Computed values

Task: estimate the r²SCAN+rVV10 result for polar orthorhombic (Pca21) ZrO2 with Ce on 9.38% of the cation sites (stress-free, one quasi-random Zr29Ce3O64 cell, uniform polarization reversal through the tetragonal structure).
Answer: mean travel of the anions relative to the cations 0.544 Å and effective charge of an anion over its travel -1.96 e

Q: What does r²SCAN ΔSCF on r²SCAN+rVV10 geometries give for a C atom (bonded to H, 2 C and Mg; one of 4 alike) of intact adsorbed MgCp2 on clean Si(100)-p(2×2) with buckled dimers (coverage 0.85 per nm²) (remark: not checked against measurements; partly dissociated, with a bond stretched by over 18%)?
A: The initial-state part of the C 1s shift (relative to C bonded to H, 2 C and Mg in gaseous MgCp2) is 2.01 eV.

Task: estimate the transition-state theory on optB88-vdW//r²SCAN+rVV10 result for (cyclopentadienyl)tris(dimethylamido)hafnium adsorbed on a full inhibitor layer of butylphosphonic acid (bound by BuPO3H2 → PC4H10O3* + ½ H2; 5.4 per nm²) on W (110), bare (1.48 nm² cell) (remark: not checked against measurements; with estimated vibrations).
Answer: log10 of the rate constant of molecular desorption in s⁻¹ (150 °C) 9.6, log10 of the rate constant of molecular desorption in s⁻¹ (250 °C) 11.5 and log10 of the rate constant of molecular desorption in s⁻¹ (350 °C) 12.7

Q: What does a collision-limit estimate on ωB97M-V//PBE0-D3(BJ) give for the gas-phase reaction Al(SiH3)Cl2 → Al(SiH3)Cl + Cl (remark: not checked against measurements)?
A: The log10 of an upper bound on the high-pressure rate constant in s⁻¹ (200 °C) is -36.5, the log10 of an upper bound on the high-pressure rate constant in s⁻¹ (300 °C) is -27.1 and the log10 of an upper bound on the high-pressure rate constant in s⁻¹ (400 °C) is -20.5.

Q: What does RPBE//PBE0-D3(BJ) give for the gas-phase reaction Al(N(CH3)2)Cl2 → AlCl2 + N(CH3)2 (remark: not checked against measurements)?
A: The reaction enthalpy at 298 K is 321.9 kJ/mol.

Q: What does r²SCAN+rVV10 give for the etch reaction CoCl2(s) + H2(g) → CoHCl(g) + HCl(g) of CoCl₂ (bulk) [R-3m] (remark: a structure isn't fully relaxed)?
A: The overall reaction energy per atom removed is 4.02 eV.

Task: estimate the a collision-limit estimate on ωB97M(2)//PBE0-D3(BJ) result for the gas-phase reaction Nb(NtBu)Cl3 → Nb(NtBu)Cl2 + Cl (remark: not checked against measurements).
Answer: log10 of an upper bound on the high-pressure rate constant in s⁻¹ (200 °C) -30.8, log10 of an upper bound on the high-pressure rate constant in s⁻¹ (300 °C) -22.2 and log10 of an upper bound on the high-pressure rate constant in s⁻¹ (400 °C) -16.2

Task: estimate the r²SCAN+rVV10 result for single Ir atom on freestanding 1H-WSe₂ monolayer with one Se vacancy in the top Se layer (at the transition state for passing through).
Answer: deformation energy of the sheet 2.87 eV